First-principles data

## monoclinic HfO2 (P21/c), Sc on Hf's site next to a vacancy of O, on the O site with 4 Hf neighbours at a mean 2.20 Å, net spin 0 μB at charge -1 and 1 μB at charge -2
DD-r²SCAN results
remark: the pair isn't bound at some charges; the host also self-traps holes; such values missed their lab check
vertical transition energy for radiative hole capture, initial charge state -2: 5.27 eV

## monoclinic ZrO2 (P21/c), Ti on Zr's site, net spin 0 μB at charge 0 and 1 μB at charge -1
HSE results
remark: such energies were too low in their lab check
vertical photoluminescence energy for electron capture at charge 0: 0.50 eV
vertical photoionisation energy for electron release from charge state -1: 2.58 eV

## beta-Ga2O3 (C2/m, no. 12), Au substituting for Ga, Ga site, CN = 6 (O), d_avg = 2.00 Å, M = 1 μB (q = +1), 0 μB (q = 0)
DD-r²SCAN results
remark: the host also self-traps holes; such values missed their lab check
vertical transition energy for radiative hole capture, initial charge state 0: 1.44 eV
vertical absorption energy for exciting a valence band electron to the defect at charge +1: 3.88 eV